We ran DFT (r2SCAN) on Ni2Fe2S (#87) and found that its density is 6.21 g/cm^3, its signed distance to the hull of all other phases (positive above) is 193 meV atom⁻¹, its energy of cohesion is 4.42 eV per atom and its DOS at the Fermi level is 0.61 per eV per atom.
When Sr3PbSe3S (Pm-3m) is calculated with r2SCAN+rVV10, the density is 5.24 g/cm^3, the signed distance to the hull of all other phases (positive above) is 7 meV atom⁻¹ and the energy of cohesion is 4.49 eV per atom.
When WTi3C4 (#194) is calculated with DFT (r2SCAN), the density is 7.69 g/cm^3, the signed distance to the hull of all other phases (positive above) is 14 meV atom⁻¹, the energy of cohesion is 7.35 eV per atom and the DOS at the Fermi level is 0.11 per eV per atom.
When gallium vanadate (#12) is calculated with DFT (r2SCAN), the density is 4.50 g/cm^3 and the energy of cohesion is 5.43 eV per atom.